Calculated properties

Compound	Symmetry	System	Method	Result
Li4Zn2P2S	P-3m1, No. 164	-	r²SCAN+D4	volume 15.6 Å³/atom
WTeSe	P63mc	carriers: holes	PBEsol, with the gap widened to HSE06's	electronic permittivity with the gap widened to HSE06's 14.1; static permittivity with the gap widened to HSE06's 14.8
thiospinel CuTi2S4	Fd-3m, No. 227	-	r2SCAN	shear modulus 41 GPa; Young's modulus 108 GPa
AgPb2Zn2GaW2O12	Ibca, No. 73	-	r²SCAN+U	net moment 0.00 μB/atom
LiMgZnNb3N6	C2, No. 5	-	r2SCAN	contrast of the reflectance between polarisations at 633 nm 8 points
Mg15CoO16	P4/mmm	-	r²SCAN+U	bulk modulus 168 GPa
Cu4Ge2HI4Br	P3m1, No. 156	-	an independent-particle absorption spectrum (r²SCAN, shifted to HSE06's gap)	calculated height of the onset of absorption above the band gap 0.70 eV; birefringence at 589 nm 0.068; refractive index at 589 nm 2.54
Zn3TiGe2N6	Pna21, No. 33	-	HSE06	energy of formation -0.48 eV/atom
Co3ZnSi2	P4/mmm, No. 123	-	r2SCAN	largest atomic moment 0.75 μB; magnetisation 0.32 T; size of the spin polarisation at Fermi level 36 %; lead of parallel spins over the best other order 20 meV per magnetic atom
LaNb2O6	Pnma, No. 62	-	r2SCAN	transmittance of daylight through a film 10 nm thick 92 %; plasmonic quality −ε1/ε2 at 633 nm 0.00; reflectance at 633 nm 8 %; contrast of the reflectance between polarisations at 633 nm 4 points
CsGaHf2O6	Cmcm, No. 63	-	r²SCANh	calculated band gap 5.26 eV
Li3MgHf8Zr4N16	C2/m	-	r2SCAN	contrast of the reflectance between polarisations at 633 nm 4 points; mean ε2 of the transitions between bands from 800 to 2500 nm 0.6; mean absorption of a small sphere in water from 700 to 1350 nm 35.6 μm² per μm³; mean absorption of a small sphere in water from 400 to 700 nm 8.9 μm² per μm³